Simulation summary

r²SCAN predicts that In6PAs2Sb3 [No. 8] (ε_biax = +1% in the (100) plane) has a longest In bond length in the first coordination shell of 3.268 Å and a lattice strain perpendicular to the (100) planes of -0.484 %.
GGA-PBEsol predicts that Rh2O3(II)-type indium(III) oxide (-3.6% [001] uniaxial strain) has a longest In bond length in the first coordination shell of 2.329 Å and an avg. transverse strain εT of 1.206 %.
GGA-PBE gives In4PAs2Sb [Amm2] (+1.6% uniaxial strain along [010]) a longest In bond length in the first coordination shell of 2.827 Å and an avg. transverse strain εT of -0.436 %.
GGA-PBE gives Sc2InN3 [No. 71] a longest In bond length in the first coordination shell of 2.356 Å.
GGA-PBEsol predicts that In2Ga3P2As3 [No. 8] (ε_biax = +1.5% in the (010) plane) has a longest In bond length in the first coordination shell of 2.651 Å and a lattice strain perpendicular to the (010) planes of -0.865 %.
GGA-PBEsol predicts that In4GaP5 [No. 44] has a longest In bond length in the first coordination shell of 2.550 Å.
r²SCAN predicts that In5P2As3 [No. 44] (ε_biax = +0.75% in the (010) plane) has a longest In bond length in the first coordination shell of 2.649 Å and a lattice strain perpendicular to the (010) planes of -0.492 %.
GGA-PBEsol gives In2PbP2 [Cmcm] (-1.6% uniaxial strain along [100]) a longest In bond length in the first coordination shell of 3.173 Å and an avg. transverse strain εT of 0.227 %.
GGA-PBE gives Sc3InN4 [No. 65] (+2% [001] uniaxial strain) a longest In bond length in the first coordination shell of 2.338 Å and an avg. transverse strain εT of -0.404 %.
GGA-PBE predicts that InNbS4 [No. 65] (at p = 4 GPa) has a longest In bond length in the first coordination shell of 2.504 Å and a dilatation ΔV/V of -5.746 %.
GGA-PBE gives Sc6AlInN8 [P2/m] (-1% uniaxial strain along [010]) a longest In bond length in the first coordination shell of 2.285 Å and an avg. transverse strain εT of 0.207 %.
r²SCAN predicts that In2GaAsSb2 [No. 44] has a longest In bond length in the first coordination shell of 2.836 Å.
GGA-PBEsol predicts that Sc5AlIn2N8 [P2] (-2.25% biaxial strain in the (001) plane) has a longest In bond length in the first coordination shell of 2.387 Å and a lattice strain perpendicular to the (001) planes of 1.078 %.
GGA-PBEsol predicts that In6P5As [No. 6] (ε_biax = +1% in the (001) plane) has a longest In bond length in the first coordination shell of 2.624 Å and a lattice strain perpendicular to the (001) planes of -0.596 %.
r²SCAN predicts that Sc4In3YN8 [No. 6] (ε_biax = -0.8% in the (001) plane) has a longest In bond length in the first coordination shell of 2.363 Å and a lattice strain perpendicular to the (001) planes of 0.403 %.
r²SCAN predicts that In6Ga2Te7S [No. 38] has a longest In bond length in the first coordination shell of 3.672 Å.
GGA-PBEsol predicts that In2Ga3AlP6 [No. 8] (+3% [010] uniaxial strain) has a longest In bond length in the first coordination shell of 2.546 Å and an avg. transverse strain εT of -0.740 %.
GGA-PBE predicts that Ag2In [No. 25] (ε_biax = +1.2% in the (100) plane) has a longest In bond length in the first coordination shell of 3.574 Å and a lattice strain perpendicular to the (100) planes of -1.085 %.
GGA-PBE gives InGa3As2Sb2 [No. 35] (ε_biax = +1% in the (001) plane) a longest In bond length in the first coordination shell of 2.799 Å and a lattice strain perpendicular to the (001) planes of -0.972 %.
GGA-PBEsol gives InAlPSb [No. 25] (at p = 0.5 GPa) a longest In bond length in the first coordination shell of 3.232 Å and a dilatation ΔV/V of -0.734 %.
GGA-PBE gives In3AlP2As2 [No. 25] (ε_biax = +1.5% in the (001) plane) a longest In bond length in the first coordination shell of 2.661 Å and a lattice strain perpendicular to the (001) planes of -1.576 %.
GGA-PBEsol predicts that InAl3As4 [Cm] (+1% uniaxial strain along [001]) has a longest In bond length in the first coordination shell of 2.626 Å and an avg. transverse strain εT of -0.262 %.
GGA-PBE predicts that InGa3AlSb5 [No. 44] (ε_biax = +1.2% in the (001) plane) has a longest In bond length in the first coordination shell of 2.841 Å and a lattice strain perpendicular to the (001) planes of -1.153 %.
GGA-PBE gives Ag5InSn2 [No. 25] a longest In bond length in the first coordination shell of 3.275 Å.
r²SCAN predicts that In3Na5O4 [Pmm2] (+0.5% uniaxial strain along [010]) has a longest In bond length in the first coordination shell of 2.268 Å.
GGA-PBEsol predicts that InGaP2 [No. 31] (-1% [100] uniaxial strain) has a longest In bond length in the first coordination shell of 2.544 Å and an avg. transverse strain εT of 0.248 %.
GGA-PBE predicts that In6Se7 [No. 11] (+2% [100] uniaxial strain) has a longest In bond length in the first coordination shell of 3.471 Å and an avg. transverse strain εT of -0.632 %.
rev-vdW-DF2 predicts that InGaCl2Br2 [No. 12] (ε_biax = -1% in the (100) plane) has a longest In bond length in the first coordination shell of 3.755 Å and a lattice strain perpendicular to the (100) planes of 1.032 %.
r²SCAN gives In4GaAlAs6 [No. 8] (at p = 2 GPa) a longest In bond length in the first coordination shell of 2.609 Å and a dilatation ΔV/V of -2.930 %.
GGA-PBE predicts that In5Ga3O12 [P1] (-1% biaxial strain in the (001) plane) has a longest In bond length in the first coordination shell of 2.487 Å and a lattice strain perpendicular to the (001) planes of 1.246 %.
LDA gives In6AlAs4Sb3 [No. 44] (ε_biax = -1% in the (001) plane) a longest In bond length in the first coordination shell of 2.758 Å and a lattice strain perpendicular to the (001) planes of 1.137 %.
GGA-PBE predicts that InAlN2 [No. 31] has a longest In bond length in the first coordination shell of 2.196 Å.